Q: What does rev-vdW-DF2 give for SrPd₂InSi in P4/nmm, #129?
A: The density of states within about 0.4 eV of the Fermi level is 0.536 states/eV per atom.

Q: What does v2-sregTM give for the (112̄0) TiIrGe surface in P6̄m2, #187 (10.6-Å-thick slab)?
A: The work function is 4.63 eV.

Q: What does optB88-vdW give for a neutral Sn vacancy in La3PdSn3Ge2 in P31m (27-atom cell)?
A: The density of states within about 0.4 eV of the Fermi level is 0.533 states/eV per atom.

Q: What does DFT-r2SCAN give for the (101) tetragonal calcium wolframate surface (9.5-Å-thick slab)?
A: The mean distance to the nearest neighbour is 1.885 Å, the distance between the film's outermost nuclei is 8.575 Å and the shortest distance between two atoms is 1.776 Å.

Task: estimate the DFT-PBEsol result for a S-on-Br substitution (S_Br) (next to 1 Li) in LiSnBr₃ in P1̄, #2 (sublattice concentration 1/18) (remark: doubtful: it relaxed to a cell whose proportions differ from the given one's by over 8%).
Answer: net spin moment of the cell 1 μB and largest spin moment on one atom 0.213 μB

Q: What does HISS give for a Sb-on-S substitution (Sb_S) (4-fold site) in TiVS₃ in P2₁/m, #11 (sublattice concentration 1/18) (remark: doubtful: the cells may be in different spin or electronic states, so their differences needn't come from the stated change)?
A: The density of states within about 0.4 eV of the Fermi level is 0.330 states/eV per atom.

Q: What does DFT-PBEsol give for a Co-on-Ni substitution (Co_Ni) (site 1 of 2) in TiNi₂ in P6₃/mmc, #194 (sublattice concentration 1/24)?
A: The density of states within about 0.4 eV of the Fermi level is 1.359 states/eV per atom.

Task: estimate the N12 result for the (001) Sc₃Zn₄Al₂ surface in C2/m, #12 (7.3-Å-thick slab).
Answer: density of states within about 0.2 eV of the Fermi level 0.667 states/eV per atom

Q: What does r2SCAN+D3(BJ) give for a two-dimensional crystal of SrTl₂O₂ in R3̄m, #166 (2 ML)?
A: The electron affinity is 2.86 eV.

Task: estimate the DFT-r2SCAN result for a neutral In monovacancy (V_In) (8-fold site) in Y₃In₄ in R3̄, #148 (supercell of 28 atoms).
Answer: mean outward shift of the defect site's first shell of neighbours -0.097 Å and largest shift of a host atom 0.131 Å

Q: What does PET-OMat-S (machine-learned potential) give for a neutral Al monovacancy (V_Al) (site 3 of 4) in ordered AlP₀.₂₅As₀.₇₅ in Pm, #6 (vs. pure elements, 32 atoms/cell)?
A: The defect formation energy is 4.34 eV.

Task: estimate the DFT-r2SCAN result for the (112̄0) Y₂PdSe surface in R3̄m, #166 (5.9-Å-thick slab).
Answer: work function 3.05 eV

Task: estimate the HSE06+D3(BJ) result for a neutral Mo monovacancy (v_Mo) (site 2 of 2) in VMo₂NbS₈ in Cm, #8 (supercell of 24 atoms) (remark: doubtful: the cell, or its vacuum, may be too small for this result).
Answer: density of states within about 0.4 eV of the Fermi level 0.205 states/eV per atom

Q: What does r2SCAN+D3(BJ) give for a neutral Br vacancy (site 2 of 3) in Zr2IBr5 in Amm2 (32-atom cell)?
A: The mean outward shift of the defect site's first shell of neighbours is 0.223 Å and the largest shift of a host atom is 0.233 Å.

Q: What does rVV10 give for CuAl2-type Ta₂Ni in I4/mcm, #140?
A: The density of states within about 0.4 eV of the Fermi level is 0.933 states/eV per atom.

Q: What does DFT (LDA) give for LaLuRh5B4 in Fmm2?
A: The density of states within about 0.4 eV of the Fermi level is 0.346 states/eV per atom.